DFT results

Formula & Space group & System & Theory & Remark & Result \\
\hline
Ga7AlTe3Se5 & P3m1 & -1.5% biaxial strain in the (0001) plane & MACE-MPA-0+D3(BJ) (machine-learned potential) & - & energy relative to the unstrained cell 3.165 meV/atom; mean in-plane stress, positive in tension -1.296 GPa \\
K4CdCl6 & R-3c & +3% biaxial strain in the (0001) plane & r²SCAN & - & energy relative to the unstrained cell 4.778 meV/atom; mean in-plane stress, positive in tension 0.987 GPa \\
intermetallic YIr$_{2}$In & P6$_{3}$/mmc & uniaxially strained by +4.5% along [1-100], zero transverse strain & r²SCAN & - & energy relative to the unstrained cell 23.57 meV/atom; uniaxial stress, positive in tension 8.188 GPa \\
intermetallic ZrCoNiZn & F222 & +3% (110) biaxial strain & PET-OMat-S (machine-learned potential) & doubtful: it relaxed to a cell whose proportions differ from the given one's by over 8% & energy relative to the unstrained cell 8.503 meV/atom; mean in-plane stress, positive in tension 3.724 GPa \\
trigonal BaSi2 & P-3m1 & +1.6% uniaxial strain along [11-20], other dimensions held & SevenNet-l3i5 (machine-learned potential) & - & energy relative to the unstrained cell 1.524 meV/atom; uniaxial stress, positive in tension 1.148 GPa \\
indium gallium aluminum phosphide In$_{3}$Ga$_{4}$AlP$_{8}$ & Pm & strained +4.5% in shear between [100] and [010] & PET-OMAD-S (machine-learned potential) & - & energy relative to the unstrained cell 3.416 meV/atom; shear stress 1.091 GPa \\
intermetallic W$_{4}$Cr$_{9}$ & R-3m & -1.6% (0001) biaxial strain & MACE-MPA-0 (machine-learned potential) & - & energy relative to the unstrained cell 7.956 meV/atom; mean in-plane stress, positive in tension -6.281 GPa \\
titanium orthosilicate & Pmmm & -3% biaxial strain parallel to (001), zero out-of-plane strain & PET-OMat-S (machine-learned potential) & - & energy relative to the unstrained cell 38.81 meV/atom; mean in-plane stress, positive in tension -23.54 GPa \\